compound; symmetry; case; theory; remark; result
tetragonal Sr₂Ag₃AlGe₄; P4̄m2; -; DFT-r2SCAN; -; "nearest neighbours (Ag–Ge) 2.59 Å; nearest neighbours (Al–Ge) 2.66 Å; nearest neighbours (Sr–Ag) 3.30 Å"
orthorhombic MgCuSi; Imm2; -; DFT-r2SCAN; -; "mean Bader charge (Mg) 1.63 e; mean Bader charge (Cu) -0.75 e; mean Bader charge (Si) -0.88 e"
BaTeSe4; C2/c; -; r²SCAN+rVV10; -; "electrons per atom (filled shells, Ba 5p) 6.0; band centre from the Fermi level (filled shells, Ba 5p) -13.23 eV; electrons per atom (filled shells, Te 5s) 2.0; band centre from the Fermi level (filled shells, Te 5s) -10.61 eV; electrons per atom (filled shells, Te 5p) 3.7; band centre from the Fermi level (filled shells, Te 5p) -2.82 eV"
tetragonal CaCuAuSi₂; I4̄m2; -; DFT-r2SCAN; metallic, and in good metals electrons carry most of the heat; "electronic thermal conductivity by Wiedemann Franz at 300 K 70 W/(m K); bulk over shear modulus 2.01; longitudinal sound speed 5.03 km/s; transverse sound speed 2.75 km/s; mean sound speed 3.07 km/s; Debye temperature 352 K; minimum lattice thermal conductivity 0.87 W/(m K)"
triclinic C₁₂H₁₀Cl₂HgN₂O₄; P1̄; -; r²SCAN+rVV10; -; "mean Bader charge (N) -1.30 e; mean Bader charge (H) 0.23 e; mean Bader charge (Hg) 0.98 e; mean Bader charge (C) 0.46 e; mean Bader charge (O) -1.24 e; mean Bader charge (Cl) -0.59 e"
tetragonal SrCa₂GeO; P4/mmm; -; DFT-r2SCAN; -; "electrons per atom (filled shells, Ge 4s) 1.7; band centre from the Fermi level (filled shells, Ge 4s) -7.85 eV; electrons per atom (filled shells, Ge 4p) 4.4; band centre from the Fermi level (filled shells, Ge 4p) -1.65 eV; electrons per atom (filled shells, O 2p) 5.4; band centre from the Fermi level (filled shells, O 2p) -5.17 eV"
LiTbW2O8; P2/c; -; DFT-HSE06; 4f levels left out; theoretical band gap 5.11 eV
triclinic K₄SnSb₂F₁₄; P1̄; 121Sb Mössbauer spectrum; DFT-r2SCAN; -; "isomer shift against InSb (Sb) -5.67 mm/s; quadrupole coupling (Sb) 14.84 mm/s; field gradient Vzz (Sb) -33.8 ×10²¹ V/m²; field gradient's asymmetry (Sb) 0.34"
monoclinic Tl₂CrNpSe₄; P2/m; -; r²SCAN+rVV10; -; "sizes of spin moments (with spin-orbit coupling, Cr) 3.33 μB; sizes of spin moments (with spin-orbit coupling, Np) 3.26 μB; net spin moment (with spin-orbit coupling) 6.86 μB per formula unit"
hexagonal SrCu₂Ga; P6₃/mmc; -; DFT-r2SCAN; -; "reflectance (450 nm) 55 %; reflectance (550 nm) 55 %; reflectance (633 nm) 61 %; reflectance (650 nm) 63 %"
Ti3TaMn8; P3m1; -; DFT-r2SCAN; -; theoretical band gap with spin-orbit coupling 0.00 eV
rhombohedral CeMn₂GaO₆; R3; -; r²SCAN+U shifted to the HSE06 gap; -; "refractive index at long wavelengths 3.30; electronic permittivity 10.9; refractive index at 589 nm 3.24; birefringence at long wavelengths 0.127; birefringence at 589 nm 0.756; onset of direct absorption at 1 per μm 0.99 eV"
tetragonal CaRhIrGa₂; P4/nmm; -; DFT-r2SCAN; -; volume 18.1 Å³ per atom
orthorhombic Cs₂GaTiS₄; Fddd; -; DFT-HSE06; -; theoretical least direct gap 2.19 eV
orthorhombic TiCoAl; Pnma; -; DFT-r2SCAN; -; "field gradient Vzz (Ti) 2.26 ×10²¹ V/m²; field gradient's asymmetry (Ti) 0.54; quadrupole coupling size (Ti) 13.5 MHz; highest NQR line (Ti) 2.81 MHz; field gradient Vzz (Co) 6.21 ×10²¹ V/m²; field gradient's asymmetry (Co) 0.78"
La2Pd3Ag6; P-62m; -; DFT-r2SCAN; -; "colour CIELAB (L*) 75; colour CIELAB (a*) 5; colour CIELAB (b*) 1; colour CIELAB (C*) 5"
tetragonal Ce₂MgGe₂; P4/mbm; -; DFT-r2SCAN; -; magnetic moment 0.00 μB per atom
triclinic C₂₄H₃₂CuN₄O₆; P1̄; -; r²SCAN+rVV10; -; site moments (Cu) 0.66 μB
rhombohedral CaNi₃(CO₃)₄; R32; -; r²SCAN+U; -; mean spins with what they induce (Ni) 2 μB
orthorhombic CsK₂MgF₅; Immm; -; DFT-r2SCAN; -; "nearest neighbours (Mg–F) 2.01 Å; nearest neighbours (K–F) 2.62 Å; nearest neighbours (Cs–F) 3.08 Å"
C6H7BrO4; P21; -; r²SCAN+rVV10 shifted to the HSE06 gap; -; "onset of direct absorption at 1 per μm 5.50 eV; theoretical onset above band gap 0.12 eV; onset of direct absorption at 10 per μm 5.53 eV; direct absorption at 589 nm 0.00 per μm; efficiency of an ideal solar cell 0.5 μm thick by direct absorption 0.0 %"
orthorhombic ordered NiTe₀.₅Se₀.₅; Amm2; -; DFT-r2SCAN; -; "colour CIELAB (L*) 79; colour CIELAB (a*) -2; colour CIELAB (b*) 11; colour CIELAB (C*) 11"
monoclinic CuP₂TeO₈; P2₁/m; -; r²SCAN+U; -; volume 12.6 Å³ per atom
Rb2BaOsO4; I-4; -; DFT-r2SCAN; -; "electrons per atom (filled shells, Rb 4p) 5.9; band centre from the valence band top (filled shells, Rb 4p) -11.13 eV; electrons per atom (filled shells, Ba 5p) 5.9; band centre from the valence band top (filled shells, Ba 5p) -13.25 eV; electrons per atom (filled shells, Os 5d) 5.6; band centre from the valence band top (filled shells, Os 5d) -3.69 eV"
Hf2Fe3Sn; P63/mmc; -; DFT-r2SCAN; -; "field gradient Vzz (Sn) -6.64 ×10²¹ V/m²; field gradient's asymmetry (Sn) 0.00"
orthorhombic Zr₂TaIr₃; Immm; 193Ir Mössbauer spectrum; DFT-r2SCAN; -; mean isomer shift against Ir metal 1.68 mm/s
tetragonal KPtSn₃; I4mm; 119Sn Mössbauer spectrum; DFT-r2SCAN; -; mean isomer shift against CaSnO3 or SnO2 2.27 mm/s
trigonal LaYNi₂Ge₂; P3̄m1; -; DFT-r2SCAN; -; bulk modulus 98 GPa
cubic BiCu₃O₄; Pm3̄n; -; r²SCAN+U; -; "absorption of a small sphere in water (400 to 700 nm) 3.6 μm²/μm³; absorption of a small sphere in water (700 to 1350 nm) 7.5 μm²/μm³"
cubic U₃Rh₃Sb₄; I4̄3d; -; DFT-r2SCAN; -; "states at the Fermi level per eV per atom of its element (U 6d) 0.56; states at the Fermi level per eV per atom of its element (U 5f) 1.64; states at the Fermi level per eV per atom of its element (Rh 4d) 0.50; states at the Fermi level per eV per atom of its element (Sb 5s) 0.022; states at the Fermi level per eV per atom of its element (Sb 5p) 0.40"
monoclinic BaMoF₇; P2₁/c; -; r²SCAN+U; -; magnetisation 0.085 T
monoclinic Y₃US₆; P2₁/m; -; DFT-r2SCAN; -; sizes of spin moments (with spin-orbit coupling, U) 2.43 μB